Calculated properties

one F atom on free-standing graphene with a single C vacancy whose 3 rim atoms are replaced by N, position: landing site
functional: r²SCAN+rVV10
maximum guest harmonic frequency in the rigid-sheet approximation: 555 cm-1
harmonic frequency of the adsorbate's 2nd highest mode (frozen substrate): 245 cm-1
harmonic frequency of the adsorbate's 3rd highest mode (substrate held fixed): 232 cm-1